r²SCAN gives Ti12TaSn3 intermetallic (Pmmm, no. 47) an electrons per atom (filled shells, Sn 5p) of 3.4 and a band centre from the Fermi level (filled shells, Sn 5p) of -3.01 eV.